When the aqueous conversion of [TaO(HPO4)(OH)3(H2O)]²⁻ (distorted octahedral, singlet, ligand bound by 1 phosphoryl O, protonated at phosphoryl O) to [TaO(PO4)(OH)2(H2O)]²⁻ (octahedral, singlet, ligand bound by 2 phosphoryl O) (balanced by liquid water; ligand, in any protonation state: phosphate) is calculated with ωB97M-V/SMD//B3LYP-D4 with no outer waters (remark: not checked against measurements), the standard Gibbs energy change at 25 °C is 3.5 kJ/mol.

We ran ωB97M-V/SMD//B3LYP-D4 with no outer waters on the aqueous conversion of [Zn(CH2N5)2(OH)(H2O)]⁻ (distorted tetrahedral, singlet, ligand bound by 2 ring N) to [Zn(CH2N5)2(OH)(H2O)2]⁻ (trigonal bipyramidal, singlet, ligand bound by 2 ring N) (balanced by liquid water; ligand, in any protonation state: 5-aminotetrazolate) (remark: not checked against measurements) and found that its standard Gibbs energy change at 25 °C is 12.7 kJ/mol.

When the aqueous conversion of [Ge(H3SiO4)(H2O)3]⁺ (seesaw, singlet, ligand bound by 1 O, protonated at O ×3) to [Ge(H3SiO4)(H2O)2]⁺ (trigonal pyramidal, singlet, ligand bound by 1 O, protonated at O ×3) (balanced by liquid water; ligand, in any protonation state: silicate) is calculated with ωB97M-V/SMD//B3LYP-D4 with no outer waters (remark: not checked against measurements), the standard Gibbs energy change at 25 °C is -5.4 kJ/mol.

We ran ωB97M-V/SMD//B3LYP-D4 with no outer waters on the aqueous conversion of [Mn(C6H6O7)(H2O)3] (octahedral, sextet, ligand bound by 1 alcohol OH and 2 carboxyl O, protonated at carboxyl O and coordinated alcohol O) to [Mn(C6H6O7)(H2O)4] (octahedral, sextet, ligand bound by 1 alcohol OH and 1 carboxyl O, protonated at carboxyl O and coordinated alcohol O) (balanced by liquid water; ligand, in any protonation state: citrate) (remark: not checked against measurements) and found that its standard Gibbs energy change at 25 °C is 11.1 kJ/mol.

When the aqueous conversion of [Mo(HPO4)(H2O)5]⁺ (octahedral, quartet, ligand bound by 1 phosphoryl O, protonated at phosphoryl O) to [Mo(H2PO4)(OH)(H2O)4]⁺ (octahedral, quartet, ligand bound by 1 phosphoryl O, protonated at phosphoryl O ×2) (balanced by liquid water; ligand, in any protonation state: phosphate) is calculated with ωB97M-V/SMD//B3LYP-D4 with no outer waters (remark: not checked against measurements), the standard Gibbs energy change at 25 °C is -0.4 kJ/mol.

When the aqueous conversion of [AgBr(H2O)2] (distorted T-shaped, singlet) to [AgBr(H2O)] (linear, singlet) (balanced by liquid water) is calculated with LC-ωPBE-D3(BJ)/SMD//B3LYP-D4 with no outer waters (remark: not checked against measurements), the standard Gibbs energy change at 25 °C is -6.3 kJ/mol.

When the aqueous conversion of [ReO3(C4H5O6)(H2O)] (distorted octahedral, singlet, ligand bound by 1 alcohol O and 1 carboxyl O, protonated at alcohol O and carboxyl O ×2) to [ReO3(C4H5O6)] (trigonal bipyramidal, singlet, ligand bound by 1 alcohol O and 1 alcohol OH, protonated at carboxyl O ×2 and coordinated alcohol O) (balanced by liquid water; ligand, in any protonation state: L-tartrate) is calculated with r²SCAN-D4/SMD//B3LYP-D4 with no outer waters (remark: not checked against measurements), the standard Gibbs energy change at 25 °C is 0.2 kJ/mol.

We ran r²SCAN-D4/SMD//B3LYP-D4 with no outer waters on the aqueous conversion of [ReO3(C6H5O2)(H2O)] (distorted octahedral, singlet, ligand bound by 1 phenolic O and 1 phenolic OH, protonated at coordinated phenolic O) to [ReO2(C6H4O2)(OH)(H2O)] (octahedral, singlet, ligand bound by 2 phenolic O) (balanced by liquid water; ligand, in any protonation state: catecholate) (remark: not checked against measurements) and found that its standard Gibbs energy change at 25 °C is -4.5 kJ/mol.

We ran r²SCAN-D4/SMD//B3LYP-D4 with no outer waters on the aqueous conversion of [La(NH2OH)(OH)(H2O)6]²⁺ (square antiprismatic, singlet, ligand bound by 1 amine N, protonated at O on N) to [La(NH2O)(H2O)6]²⁺ (dodecahedral, singlet, ligand bound by 1 O on N and 1 amine N) (balanced by liquid water; ligand, in any protonation state: hydroxylamine) (remark: not checked against measurements) and found that its standard Gibbs energy change at 25 °C is -3.3 kJ/mol.

When the aqueous conversion of [TaO(C6H8N3O2)(OH)2] (distorted octahedral, singlet, ligand bound by 1 amine N, 1 carboxyl O and 1 ring N, protonated at ring N) to [TaO(C6H9N3O2)(OH)3] (octahedral, singlet, ligand bound by 1 amine N and 1 carboxyl O, protonated at ring N ×2) (balanced by liquid water; ligand, in any protonation state: L-histidinate) is calculated with r²SCAN-D4/SMD//B3LYP-D4 with no outer waters (remark: not checked against measurements), the standard Gibbs energy change at 25 °C is 22.8 kJ/mol.

We ran LC-ωPBE-D3(BJ)/SMD//B3LYP-D4 with no outer waters on the aqueous conversion of [La(C4H3O6)(H2O)6] (tricapped trigonal prismatic, singlet, ligand bound by 1 alcohol O, 1 alcohol OH and 1 carboxyl O, protonated at coordinated alcohol O) to [La(C4H3O6)(H2O)4] (capped trigonal prismatic, singlet, ligand bound by 1 alcohol O, 1 alcohol OH and 1 carboxyl O, protonated at coordinated alcohol O) (balanced by liquid water; ligand, in any protonation state: L-tartrate) (remark: not checked against measurements) and found that its standard Gibbs energy change at 25 °C is -6.8 kJ/mol.

We ran PBE0-D3(BJ)/SMD//B3LYP-D4 with no outer waters on the aqueous conversion of [Pb(C2HO4)(H2O)2]⁺ (distorted seesaw, singlet, ligand bound by 2 carboxyl O, protonated at carboxyl O) to [Pb(C2HO4)(H2O)3]⁺ (square pyramidal, singlet, ligand bound by 2 carboxyl O, protonated at carboxyl O) (balanced by liquid water; ligand, in any protonation state: oxalate) (remark: not checked against measurements) and found that its standard Gibbs energy change at 25 °C is 14.0 kJ/mol.